[binary-encounter-Bethe (BEB) theory on G0W0 levels//ωB97X-D3(BJ)] gaseous WH3, name: tungsten trihydride (remark: not checked against measurements): electron-impact ionization rate constant (Maxwellian EEDF, T_e = 2 eV) = 4.9e-16 m³/s, electron-impact ionization rate constant (Maxwellian EEDF, T_e = 3 eV) = 3.3e-15 m³/s, electron-impact ionization rate constant (Maxwellian EEDF, T_e = 5 eV) = 1.7e-14 m³/s, electron-impact ionization rate constant (Maxwellian EEDF, T_e = 10 eV) = 7.3e-14 m³/s
[r2SCAN ΔSCF on r2SCAN+rVV10 geometries] AlN(0001) with its top Al layer fully capped by OH and H2O in a 3:1 ratio, surface O atom (bonded to H and Al; accepting an H bond from O, donating an H bond to Cl; 0.1 Å below the adsorbate-free surface's top heavy atom) beside reacted SiH2Cl2 (split into ClH2Si (on O) and Cl (with no bond to the surface)), coverage 1.00 per nm² (remark: its lab check passed, but had no case like this; the slab has an unscreened polarization field; the surface is metastable, as it has a lower form; the slab's own field lowers the top's lines by roughly 0.55 eV against the substrate's; other products may be lower): E_B(O 1s) (adsorbate-free surface E_vac = 0, calibrated to one experimental line) = 535.98 eV
[RPBE//rev-vdW-DF2] decomposition of surface-bound NH3 to surface-bound NH2 and H on Mo(321) with 7.2 coadsorbed Cl atoms per nm², 1.11 nm² cell (remark: any barrier to entering the layer is left out): apparent activation barrier, referenced to the gas-phase reactant = 0.58 eV
[r2SCAN] a-InGaZnO (In:Ga:Zn = 5:1:3), O atom (bonded to 3 In and 1 Zn; 2.96 Å from the defect) at interstitial H (charge -1; as a hydroxyl; nearest metals Zn at 2.4 Å, Zn at 2.5 Å, In at 2.7 Å, In at 3.0 Å and Zn at 3.1 Å) (remark: such values missed their lab check; a learned potential made the glass; it may ionize in a larger cell; metals trap two of the electrons, and in HSE06 such forms are almost never as stable as charge +1): ¹⁷O C_Q = -2.72 MHz, η_Q = 0.08